Calculated properties

TiTaSi$_4$ (F222), +2% (010) biaxial strain
functional: PBEsol
mean atomic volume: 14.6 Å^3/atom

Li$_4$Ti$_5$Fe$_3$O$_{16}$ (Cm)
functional: PBE+U
largest local magnetic moment (spin contribution): 4.270 Bohr magnetons

Li$_2$AgTl (Fm-3m), with the lattice vectors of Li$_2$AgSn
functional: PET-OMat-S (machine-learned potential)
polycrystalline longitudinal sound velocity: 2.834 km/s
shear sound speed (polycrystalline): 1.416 km/s
elastic-constant Debye temperature T$_D$: 182.7 K

ordered In$_{0.5}$Al$_{0.5}$Sb (P3m1)
functional: LDA
elastic-constant Debye temperature T$_D$: 240.4 K